Simulation summary

| Compound | Case | Functional | Remark | ¹⁷O quadrupole coupling C_Q (eQV_zz/h) [MHz] |
|---|---|---|---|---|
| amorphous InGaZnO4 of low density (4.75 g/cm³) | O atom (bonded to 2 In and 2 Ga; 3.50 Å from the defect) at an O vacancy (charge +2; the missing O was bonded to 3 In; nearest metals In at 2.3 Å, In at 2.5 Å, In at 2.7 Å, Ga at 3.2 Å and Ga at 3.6 Å) | HSE06 on r2SCAN geometries | such values missed their lab check; a learned potential made the glass | 3.25 |